Simulation summary

formula	space group	system	functional	vacuum work function [eV]
TaMo$_{5}$	P-3m1	(10-10)-oriented surface, 7.7 Å film	HSEsol+SOC	4.26
LaPdSi	P63/mmc	(11-20) surface, 6.3 Å film	MS-PBEl	3.32